## 4H-SiC(000-1), with one H on each top C atom, after replacing 9.2 H per nm² by I, 0.98 nm² cell
r²SCAN+rVV10 results
remark: on the hexagonally stacked one of this polytype's two terraces; this coverage is unstable against its neighbours, or a lower structure was missed; this method missed its lab check on level shifts
highest occupied level of the slab's upper half (relative to vacuum): -3.91 eV
lowest unoccupied level of the slab's upper half (relative to vacuum): -3.02 eV

## GaN(10-10) with one NH2 on each top Ga and one H on each top N, after adsorption of 6.1 HCl per nm², 0.99 nm² surface cell
r²SCAN+rVV10 results
highest occupied level of the slab's upper half (relative to vacuum): -5.76 eV
lowest unoccupied level of the slab's upper half (relative to vacuum): -3.57 eV

## anatase TiO2(001) with 3.1 HCl per nm² adsorbed on the clean surface, 1.28 nm² surface cell
HSE06//r²SCAN+rVV10 results
remark: a rebuilt layer, which a real surface needn't reach; the starting surface has a lower form
highest occupied level of the slab's upper half (relative to vacuum): -8.87 eV
lowest unoccupied level of the slab's upper half (relative to vacuum): -5.19 eV

## rearranged clean β-Si3N4(0001) + 4.0 Cl(ads) per nm², 1.50 nm² surface cell
HSE06//r²SCAN+rVV10 results
remark: a rebuilt layer, which a real surface needn't reach
highest occupied level of the slab's upper half (relative to vacuum): -6.53 eV
lowest unoccupied level of the slab's upper half (relative to vacuum): -4.14 eV

## H-terminated Ge(100)-(2×1), one H per dimer atom, with 2.3 HCl per nm² adsorbed, 1.28 nm² surface cell
r²SCAN+rVV10 results
remark: a rebuilt layer, which a real surface needn't reach; this method missed its lab check on level shifts
highest occupied level of the slab's upper half (relative to vacuum): -5.51 eV
lowest unoccupied level of the slab's upper half (relative to vacuum): -3.96 eV